First-principles data

According to r2SCAN+rVV10, amorphous La₂₅.₆Si₈.₆Hf₃.₄O₆₂.₄ (remark: a learned potential made the glass) has a density of 5.770 g/cm3, a Young's modulus of 84.956 GPa, a cation coordination number (mean) of 6.148, an average bond length of 2.323 Å and an energy of formation of -3.600 eV/atom.